one H atom on free-standing graphene with a trivacancy
functional: r2SCAN+rVV10
remark: not checked against measurements; roughly relaxed, and needn't be a minimum or a saddle
energy relative to the free atom held at the neck of the widest channel: -4.01 eV

amorphous In2O3, O atom (bonded to 4 In at 2.09 to 2.39 Å), defect-free, quenched sample 6
functional: LAK on r2SCAN geometries
remark: such values missed their lab check; a learned potential made the glass
NQCC C_Q for ¹⁷O: -2.36 MHz

bare Ta(110), surface Ta atom (bonded to 10 Ta, and to C and F of the adsorbate; 0.1 Å above the adsorbate-free surface's top heavy atom; one of 3 alike) beside reacted hexafluorobutadiene (split into 4 × F (on Ta) and C4F2 (on Ta)), coverage 0.81 per nm²
functional: r2SCAN on r2SCAN+rVV10 geometries
remark: other products may be lower
initial-state Bader charge of Ta (no core hole): 0.56 e
atoms-in-molecules (AIM) charge on Ta with the core vacancy present and its charge counted: -0.14 e
range of initial-state Ta 4f7/2 core-level shifts among like atoms (max − min): 0.18 eV

cadmium telluride (CdTe) (space group F4̄3m, cubic), tensile axis ∥ [211], all other σij = 0
functional: DFT-r2SCAN
ρv² of the slowest elastic wave at 17.5% elongation: 2.0 GPa